vacancy-compensated Sc-doped Hf0.5Zr0.5O2 in the antipolar Pbca structure, 6.25% Sc on cation sites, 1.56% V_O on O sites, coherent with the (111) plane of the polar phase at +1% biaxial strain, in its own most stable orientation, one SQS supercell (Hf15Zr15Sc2O63) by LDA (remark: not checked against measurements) → film energy relative to the polar orthorhombic phase (Pca2_1) film -10.5 meV per formula unit
monoclinic Hf0.5Zr0.5O2 (P21/c), coherent with the (111) plane of the polar phase at 0% biaxial strain, in its own most stable orientation, one SQS supercell (Hf16Zr16O64) by LDA (remark: not checked against measurements; the monoclinic phase is strongly distorted) → film energy relative to the polar orthorhombic phase (Pca2_1) film 59.2 meV per formula unit
Ti-doped polar orthorhombic HfO2 (Pca2₁) with Ti on 6.25% of cation sites, coherent with the (111) plane of the polar phase at +2% biaxial strain, in its own most stable orientation, one SQS supercell (Hf30Ti2O64) by r2SCAN (remark: not checked against measurements) → film energy relative to the polar orthorhombic phase (Pca2_1) film 0.0 meV per formula unit
vacancy-compensated Ba-doped HfO2 in the antipolar Pbca structure, 3.12% Ba on cation sites, 1.56% V_O on O sites, coherent with the (111) plane of the polar phase at -3% biaxial strain, in its own most stable orientation, one SQS supercell (Hf31BaO63) by HSE06 on r2SCAN+rVV10 geometries (remark: not checked against measurements) → film energy relative to the polar orthorhombic phase (Pca2_1) film -36.9 meV per formula unit